We ran HSE06 on Pb<sub>2</sub>GeF<sub>8</sub> [C2/m] and found that its calculated least direct gap is 6.25 eV, its calculated band gap with spin-orbit coupling is 5.70 eV and its calculated least direct gap with spin-orbit coupling is 5.84 eV. When CaWO4 [Cmc21] is calculated with HSE06, the calculated least direct gap is 4.01 eV, the calculated band gap with spin-orbit coupling is 3.63 eV and the calculated least direct gap with spin-orbit coupling is 3.93 eV.